compound  symmetry  system  functional  DOS near EF (about ±0.4 eV) [states/eV per atom]  net magnetic moment of the simulation cell (spin only) [Bohr magnetons]  largest single-site spin moment (m_max) [Bohr magnetons]
tetragonal PdPtCo2Ge2  P4mm  Ge_Co^× defect, 24-atom supercell  DFT-PBEsol  0.610  0.000  0.000